1. (001) Y$_{4}$CTe$_{2}$ surface in C2/m, film 7.3 angstroms in thickness: LDA calculated bandgap energy 0.00 eV